## hexagonal AsSeBr [P63mc]
rev-vdW-DF2 results
remark: without LO-TO splitting
highest Γ-point phonon frequency: 261 1/cm